First-principles data

Compound; Case; Functional; Remark; Result
thermal ALD of CuAl2 on Al-terminated θ-CuAl2(001) from Cu(hfac)(vtms), then Al(CH3)3, then H2; doses: 10 Pa for 2 s then 100 Pa for 10 s then 100 Pa for 10 s, with 5 s purges, hfac: hexafluoroacetylacetonate, vtms: vinyltrimethylsilane, SiC5H12; a mean-field microkinetic model on rev-vdW-DF2 (worse than guessing on published processes); "this model missed its lab check; the model has no sink for the precursor's carbon, so any that stays limits growth; saturation is unsure, as dense layers rebuild the surface; the cycles deposit an excess of the co-reactant's metal, with solid Al2O3 favoured"; "net per-cycle Al growth at 400 °C 3.6 atoms/nm²; net per-cycle Cu growth at 400 °C 0.050 atoms/nm²"
thermal ALD cycle TaF5 → purge → AlI3 → purge → H2 → purge for Al3Ta on the Al-terminated (110) surface of Al3Ta; doses: 10 Pa for 2 s then 100 Pa for 10 s then 100 Pa for 10 s, with 5 s purges; a mean-field microkinetic model on optB88-vdW//rev-vdW-DF2 (worse than guessing on published processes); "this model missed its lab check; self-limited growth, off the film's composition, with solid Ta3I7 favoured; the outcome rests on a by-product's vapour pressure, which is very unsure"; "net per-cycle Al growth at 200 °C 0.00 atoms/nm²; net per-cycle Ta growth at 200 °C 0.38 atoms/nm²"
thermal atomic layer deposition of NiAl on the Al/Ni-terminated NiAl(110) surface with Ni(PF3)4 followed by Al(N(CH3)2)3 and finally H2; doses: 10 Pa for 2 s then 100 Pa for 10 s then 100 Pa for 10 s, with 5 s purges; a mean-field microkinetic model on rev-vdW-DF2 (worse than guessing on published processes); "this model missed its lab check; the cycles deposit an excess of the co-reactant's metal, with solid AlN favoured"; "net per-cycle Al growth at 200 °C 3.9 atoms/nm²; net per-cycle Ni growth at 200 °C 0.00 atoms/nm²"
RuAl ALD (thermal, substrate: Al-terminated RuAl(100), pulse 1: RuF5, pulse 2: AlH3(N(CH3)3)); doses: 10 Pa for 2 s then 100 Pa for 10 s, with 5 s purges; a mean-field microkinetic model on rev-vdW-DF2 (worse than guessing on published processes); "this model missed its lab check; some by-products' volatility is assumed; saturation is unsure, as dense layers rebuild the surface; no growth of RuAl, with solid AlF3 favoured; that may be false, as this functional puts deposition too far uphill"; "net per-cycle Al growth at 100 °C 0.00 atoms/nm²; net per-cycle Ru growth at 100 °C 0.00 atoms/nm²"
thermal ALD of IrAl on Al/Ir-terminated IrAl(110) using Ir(CH2CHCH2)3 and then Al(C2H5)3; doses: 10 Pa for 2 s then 100 Pa for 10 s, with 5 s purges; a mean-field microkinetic model on RPBE//rev-vdW-DF2 (worse than guessing on published processes); "this model missed its lab check; the model has no sink for the precursor's carbon, so any that stays limits growth; no growth of IrAl, with solid C favoured; that may be false, as this functional puts deposition too far uphill"; "net per-cycle Al growth at 100 °C 0.00 atoms/nm²; net per-cycle Ir growth at 100 °C 0.00 atoms/nm²; net per-cycle Al growth at 200 °C 0.00 atoms/nm²; net per-cycle Ir growth at 200 °C 0.00 atoms/nm²; net per-cycle Al growth at 300 °C 0.00 atoms/nm²; net per-cycle Ir growth at 300 °C 0.00 atoms/nm²"
thermal ALD of CoAl on Al/Co-terminated CoAl(110) from Co(iPr-amd)2, then Al(CH3)3, then H2; doses: 10 Pa for 2 s then 100 Pa for 10 s then 100 Pa for 10 s, with 5 s purges, iPr-amd: N,N'-diisopropylacetamidinate; a mean-field microkinetic model on optB88-vdW//rev-vdW-DF2 (worse than guessing on published processes); "this model missed its lab check; the precursor already loosens a ligand as it lands; the model has no sink for the precursor's carbon, so any that stays limits growth; self-limited growth, off the film's composition, with solid Al4C3 favoured"; "net per-cycle Al growth at 300 °C 4.0 atoms/nm²; net per-cycle Co growth at 300 °C 0.27 atoms/nm²"
thermal ALD cycle ScBr3 → purge → Al(CH3)2Cl → purge → H2 → purge for Al3Sc on the Al/Sc-terminated (111) surface of Al3Sc; doses: 10 Pa for 2 s then 100 Pa for 10 s then 100 Pa for 10 s, with 5 s purges; a mean-field microkinetic model on r2SCAN+rVV10//rev-vdW-DF2 (worse than guessing on published processes); "this model missed its lab check; saturation is unsure, as dense layers rebuild the surface; no growth of Al3Sc, with solid C favoured; that may be false, as this functional puts deposition too far uphill; not yet steady"; "net per-cycle Al growth at 200 °C 0.17 atoms/nm²; net per-cycle Sc growth at 200 °C 0.0096 atoms/nm²"
thermal ALD of RhAl on Al/Rh-terminated RhAl(110) from Rh(acac)(CO)2, then AlH(CH3)2; doses: 10 Pa for 2 s then 100 Pa for 10 s, with 5 s purges, acac: acetylacetonate; a mean-field microkinetic model on optB88-vdW//rev-vdW-DF2 (worse than guessing on published processes); "this model missed its lab check; the model has no sink for the precursor's carbon, so any that stays limits growth; saturation is unsure, as dense layers rebuild the surface; the cycles deposit an excess of the co-reactant's metal, with solid C favoured; the co-reactant alone keeps depositing its own metal"; "net per-cycle Al growth at 300 °C 11 atoms/nm²; net per-cycle Rh growth at 300 °C 0.017 atoms/nm²; net per-cycle Al growth at 400 °C 240 atoms/nm²; net per-cycle Rh growth at 400 °C 0.00 atoms/nm²"